Relaxed structures from a DFT study of ZnF2 adsorbed on Pt(111)

They can include metastable forms and reference structures, such as a clean host or a free molecule. Learned potentials proposed many of the starting structures, and made any amorphous part.

A slab (F2Pt76Zn), relaxed in rev-vdW-DF2 with the first 38 atoms held:
79
Lattice="12.1874 0 0 -6.0937 10.5546 0 0 0 22.5" pbc="T T F"
Pt 0 0 6
Pt 4.811 0.555 6
Pt 9.622 1.111 6
Pt 2.245 1.667 6
Pt 7.056 2.222 6
Pt -0.321 2.777 6
Pt 4.49 3.333 6
Pt 9.301 3.889 6
Pt 1.924 4.444 6
Pt 6.735 5 6
Pt -0.641 5.555 6
Pt 4.169 6.111 6
Pt -3.207 6.666 6
Pt 1.604 7.222 6
Pt 6.414 7.777 6
Pt -0.962 8.333 6
Pt 3.849 8.888 6
Pt -3.528 9.444 6
Pt 1.283 9.999 6
Pt 3.207 0.37 8.283
Pt 8.018 0.926 8.283
Pt 0.641 1.481 8.283
Pt 5.452 2.037 8.283
Pt 10.263 2.592 8.283
Pt 2.886 3.148 8.283
Pt 7.697 3.703 8.283
Pt 0.321 4.259 8.283
Pt 5.132 4.814 8.283
Pt -2.245 5.37 8.283
Pt 2.566 5.925 8.283
Pt 7.377 6.481 8.283
Pt 0 7.036 8.283
Pt 4.811 7.592 8.283
Pt -2.566 8.147 8.283
Pt 2.245 8.703 8.283
Pt -5.132 9.258 8.283
Pt -0.321 9.814 8.283
Pt 4.49 10.369 8.283
Pt 6.417 0.744 10.536
Pt 11.228 1.302 10.536
Pt 3.848 1.856 10.541
Pt 8.661 2.415 10.54
Pt 1.278 2.965 10.536
Pt 6.093 3.521 10.541
Pt -1.284 4.083 10.546
Pt 3.523 4.631 10.541
Pt 8.337 5.191 10.538
Pt 0.955 5.746 10.544
Pt 5.77 6.295 10.536
Pt 3.203 7.41 10.541
Pt 0.639 8.523 10.537
Pt 5.451 9.076 10.541
Pt 2.887 10.189 10.54
Pt 1.615 0.173 10.573
Pt -1.605 6.857 10.551
Pt -4.167 7.968 10.559
Pt -1.928 9.63 10.56
Pt 12.158 0.031 12.833
Pt 4.824 0.594 12.823
Pt 9.618 1.133 12.835
Pt 2.241 1.719 12.832
Pt 7.059 2.242 12.833
Pt -0.325 2.801 12.837
Pt 4.492 3.361 12.837
Pt 9.297 3.902 12.836
Pt 1.923 4.47 12.835
Pt 6.734 5.018 12.833
Pt 4.165 6.13 12.834
Pt -3.211 6.653 12.847
Pt 1.608 7.241 12.837
Pt 6.394 7.786 12.823
Pt -0.932 8.348 12.845
Pt 3.841 8.91 12.836
Pt 1.285 10.018 12.833
Pt -0.638 5.568 12.853
Pt -3.555 9.497 12.883
Zn -2.227 7.705 15.023
F -3.403 9.289 15.024
F -1.572 6.841 16.434

A slab (F2Pt76Zn), relaxed in rev-vdW-DF2 with the first 38 atoms held:
79
Lattice="12.1874 0 0 -6.0937 10.5546 0 0 0 22.5" pbc="T T F"
Pt 0 0 6
Pt 4.811 0.555 6
Pt 9.622 1.111 6
Pt 2.245 1.667 6
Pt 7.056 2.222 6
Pt -0.321 2.777 6
Pt 4.49 3.333 6
Pt 9.301 3.889 6
Pt 1.924 4.444 6
Pt 6.735 5 6
Pt -0.641 5.555 6
Pt 4.169 6.111 6
Pt -3.207 6.666 6
Pt 1.604 7.222 6
Pt 6.414 7.777 6
Pt -0.962 8.333 6
Pt 3.849 8.888 6
Pt -3.528 9.444 6
Pt 1.283 9.999 6
Pt 3.207 0.37 8.283
Pt 8.018 0.926 8.283
Pt 0.641 1.481 8.283
Pt 5.452 2.037 8.283
Pt 10.263 2.592 8.283
Pt 2.886 3.148 8.283
Pt 7.697 3.703 8.283
Pt 0.321 4.259 8.283
Pt 5.132 4.814 8.283
Pt -2.245 5.37 8.283
Pt 2.566 5.925 8.283
Pt 7.377 6.481 8.283
Pt 0 7.036 8.283
Pt 4.811 7.592 8.283
Pt -2.566 8.147 8.283
Pt 2.245 8.703 8.283
Pt -5.132 9.258 8.283
Pt -0.321 9.814 8.283
Pt 4.49 10.369 8.283
Pt 1.599 0.171 10.546
Pt 6.413 0.731 10.541
Pt 11.226 1.281 10.545
Pt 3.845 1.843 10.536
Pt 8.661 2.394 10.541
Pt 1.286 2.951 10.536
Pt 6.095 3.508 10.541
Pt -1.28 4.062 10.54
Pt 8.343 5.175 10.536
Pt 0.963 5.731 10.541
Pt -1.603 6.841 10.54
Pt -4.17 7.95 10.538
Pt 0.641 8.51 10.536
Pt -1.928 9.619 10.54
Pt 2.885 10.173 10.537
Pt 3.537 4.638 10.571
Pt 5.771 6.288 10.56
Pt 3.213 7.396 10.561
Pt 5.451 9.062 10.552
Pt 4.812 0.54 12.835
Pt 9.62 1.105 12.837
Pt 2.245 1.651 12.836
Pt 7.06 2.206 12.837
Pt -0.325 2.767 12.834
Pt 4.497 3.291 12.831
Pt 9.306 3.876 12.834
Pt 1.904 4.415 12.831
Pt 6.757 4.975 12.824
Pt -0.646 5.544 12.835
Pt -3.202 6.656 12.833
Pt 1.583 7.216 12.825
Pt 6.446 7.779 12.844
Pt -0.963 8.325 12.833
Pt 3.838 8.908 12.846
Pt -3.519 9.432 12.838
Pt 1.283 9.99 12.833
Pt 4.155 6.063 12.883
Pt -6.089 10.552 12.854
F 4.259 6.293 15.021
Zn 5.042 8.108 15.021
F 5.473 9.081 16.447

A slab (F2Pt76Zn), relaxed in rev-vdW-DF2 with the first 38 atoms held:
79
Lattice="12.1874 0 0 -6.0937 10.5546 0 0 0 22.5" pbc="T T F"
Pt 0 0 6
Pt 4.811 0.555 6
Pt 9.622 1.111 6
Pt 2.245 1.667 6
Pt 7.056 2.222 6
Pt -0.321 2.777 6
Pt 4.49 3.333 6
Pt 9.301 3.889 6
Pt 1.924 4.444 6
Pt 6.735 5 6
Pt -0.641 5.555 6
Pt 4.169 6.111 6
Pt -3.207 6.666 6
Pt 1.604 7.222 6
Pt 6.414 7.777 6
Pt -0.962 8.333 6
Pt 3.849 8.888 6
Pt -3.528 9.444 6
Pt 1.283 9.999 6
Pt 3.207 0.37 8.283
Pt 8.018 0.926 8.283
Pt 0.641 1.481 8.283
Pt 5.452 2.037 8.283
Pt 10.263 2.592 8.283
Pt 2.886 3.148 8.283
Pt 7.697 3.703 8.283
Pt 0.321 4.259 8.283
Pt 5.132 4.814 8.283
Pt -2.245 5.37 8.283
Pt 2.566 5.925 8.283
Pt 7.377 6.481 8.283
Pt 0 7.036 8.283
Pt 4.811 7.592 8.283
Pt -2.566 8.147 8.283
Pt 2.245 8.703 8.283
Pt -5.132 9.258 8.283
Pt -0.321 9.814 8.283
Pt 4.49 10.369 8.283
Pt 1.601 0.19 10.537
Pt 6.413 0.743 10.541
Pt 3.849 1.857 10.54
Pt 1.286 2.966 10.536
Pt 6.096 3.524 10.536
Pt -1.284 4.078 10.541
Pt 3.53 4.637 10.54
Pt 8.334 5.187 10.536
Pt 0.961 5.743 10.541
Pt 5.771 6.305 10.545
Pt -1.609 6.854 10.541
Pt 3.206 7.413 10.538
Pt -4.176 7.968 10.544
Pt 0.639 8.518 10.536
Pt -1.929 9.632 10.541
Pt 11.221 1.298 10.561
Pt 8.671 2.395 10.573
Pt 5.45 9.079 10.552
Pt 2.889 10.19 10.559
Pt 0.03 0.016 12.846
Pt 4.803 0.577 12.836
Pt 2.246 1.686 12.833
Pt 7.026 2.253 12.833
Pt -0.308 2.816 12.823
Pt 4.486 3.355 12.835
Pt 9.296 3.941 12.832
Pt 1.927 4.464 12.834
Pt 6.731 5.023 12.837
Pt -0.64 5.583 12.837
Pt 4.165 6.124 12.836
Pt -3.209 6.692 12.835
Pt 1.602 7.24 12.833
Pt -0.967 8.352 12.834
Pt 3.844 8.875 12.847
Pt -3.524 9.463 12.837
Pt 1.262 10.008 12.823
Pt 9.595 1.165 12.884
Pt 6.418 7.79 12.853
F 9.745 0.96 15.024
Zn 4.826 9.93 15.023
F 5.475 9.07 16.439

A slab (F2Pt76Zn), relaxed in rev-vdW-DF2 with the first 38 atoms held:
79
Lattice="12.1874 0 0 -6.0937 10.5546 0 0 0 22.5" pbc="T T F"
Pt 0 0 6
Pt 4.811 0.555 6
Pt 9.622 1.111 6
Pt 2.245 1.667 6
Pt 7.056 2.222 6
Pt -0.321 2.777 6
Pt 4.49 3.333 6
Pt 9.301 3.889 6
Pt 1.924 4.444 6
Pt 6.735 5 6
Pt -0.641 5.555 6
Pt 4.169 6.111 6
Pt -3.207 6.666 6
Pt 1.604 7.222 6
Pt 6.414 7.777 6
Pt -0.962 8.333 6
Pt 3.849 8.888 6
Pt -3.528 9.444 6
Pt 1.283 9.999 6
Pt 3.207 0.37 8.283
Pt 8.018 0.926 8.283
Pt 0.641 1.481 8.283
Pt 5.452 2.037 8.283
Pt 10.263 2.592 8.283
Pt 2.886 3.148 8.283
Pt 7.697 3.703 8.283
Pt 0.321 4.259 8.283
Pt 5.132 4.814 8.283
Pt -2.245 5.37 8.283
Pt 2.566 5.925 8.283
Pt 7.377 6.481 8.283
Pt 0 7.036 8.283
Pt 4.811 7.592 8.283
Pt -2.566 8.147 8.283
Pt 2.245 8.703 8.283
Pt -5.132 9.258 8.283
Pt -0.321 9.814 8.283
Pt 4.49 10.369 8.283
Pt 1.606 0.179 10.54
Pt 6.411 0.739 10.536
Pt 11.224 1.289 10.543
Pt 3.844 1.85 10.54
Pt 8.654 2.402 10.535
Pt 1.278 2.956 10.543
Pt 6.088 3.518 10.541
Pt -1.287 4.067 10.541
Pt 3.524 4.628 10.536
Pt 8.335 5.182 10.541
Pt 0.959 5.735 10.536
Pt 5.773 6.298 10.543
Pt -1.607 6.846 10.542
Pt -4.167 7.961 10.539
Pt 0.635 8.514 10.542
Pt -1.929 9.626 10.546
Pt 3.21 7.416 10.565
Pt 5.453 9.071 10.561
Pt 2.892 10.169 10.568
Pt 0.003 0.038 12.841
Pt 4.801 0.564 12.836
Pt 9.61 1.144 12.826
Pt 2.244 1.671 12.838
Pt 7.047 2.228 12.835
Pt -0.327 2.789 12.838
Pt 4.483 3.331 12.835
Pt 9.294 3.898 12.835
Pt 1.916 4.445 12.834
Pt 6.732 4.997 12.836
Pt -0.651 5.559 12.834
Pt 4.168 6.087 12.826
Pt -3.208 6.667 12.838
Pt 1.577 7.209 12.828
Pt 6.426 7.752 12.842
Pt -0.975 8.335 12.84
Pt -3.529 9.448 12.848
Pt 1.25 10.013 12.83
Pt 3.81 8.89 12.884
F 4.088 8.916 15.014
Zn 6.054 9.149 15.016
F -5.095 9.277 16.454

A slab (F2Pt76Zn), relaxed in rev-vdW-DF2 with the first 38 atoms held:
79
Lattice="12.1874 0 0 -6.0937 10.5546 0 0 0 22.5" pbc="T T F"
Pt 0 0 6
Pt 4.811 0.555 6
Pt 9.622 1.111 6
Pt 2.245 1.667 6
Pt 7.056 2.222 6
Pt -0.321 2.777 6
Pt 4.49 3.333 6
Pt 9.301 3.889 6
Pt 1.924 4.444 6
Pt 6.735 5 6
Pt -0.641 5.555 6
Pt 4.169 6.111 6
Pt -3.207 6.666 6
Pt 1.604 7.222 6
Pt 6.414 7.777 6
Pt -0.962 8.333 6
Pt 3.849 8.888 6
Pt -3.528 9.444 6
Pt 1.283 9.999 6
Pt 3.207 0.37 8.283
Pt 8.018 0.926 8.283
Pt 0.641 1.481 8.283
Pt 5.452 2.037 8.283
Pt 10.263 2.592 8.283
Pt 2.886 3.148 8.283
Pt 7.697 3.703 8.283
Pt 0.321 4.259 8.283
Pt 5.132 4.814 8.283
Pt -2.245 5.37 8.283
Pt 2.566 5.925 8.283
Pt 7.377 6.481 8.283
Pt 0 7.036 8.283
Pt 4.811 7.592 8.283
Pt -2.566 8.147 8.283
Pt 2.245 8.703 8.283
Pt -5.132 9.258 8.283
Pt -0.321 9.814 8.283
Pt 4.49 10.369 8.283
Pt 1.602 0.195 10.545
Pt 6.409 0.743 10.541
Pt 11.224 1.303 10.538
Pt 3.842 1.857 10.544
Pt 8.656 2.407 10.536
Pt 6.089 3.521 10.541
Pt 3.526 4.634 10.537
Pt 8.337 5.187 10.541
Pt 5.774 6.301 10.54
Pt 3.21 7.41 10.536
Pt -4.167 7.968 10.536
Pt 0.64 8.522 10.541
Pt 5.454 9.081 10.54
Pt -1.929 9.631 10.536
Pt 2.885 10.187 10.541
Pt 1.281 2.969 10.552
Pt -1.28 4.079 10.559
Pt 0.958 5.742 10.561
Pt -1.592 6.839 10.573
Pt -0.004 0.013 12.836
Pt 4.809 0.582 12.835
Pt 9.62 1.13 12.833
Pt 7.051 2.242 12.834
Pt -0.325 2.765 12.847
Pt 4.494 3.353 12.837
Pt 9.28 3.897 12.823
Pt 1.954 4.46 12.846
Pt 6.727 5.021 12.836
Pt 4.17 6.13 12.833
Pt -3.238 6.697 12.833
Pt 1.617 7.261 12.823
Pt 6.41 7.799 12.835
Pt -0.967 8.385 12.832
Pt 3.851 8.908 12.833
Pt -3.532 9.467 12.837
Pt 1.285 10.027 12.837
Pt 2.248 1.68 12.853
Pt -0.669 5.61 12.884
Zn 0.658 3.819 15.023
F -0.517 5.403 15.024
F 1.307 2.959 16.44
